Computed values

Crystal; Method; Antiphase boundary energy on the cross-slip plane [mJ/m²]; Change of the lattice constant by the solute [%]; Site-exchange energy [eV]
Al3Sc alloyed with 1% Ti occupying Sc sites; DFT-PBE; 355; -0.133; 2.76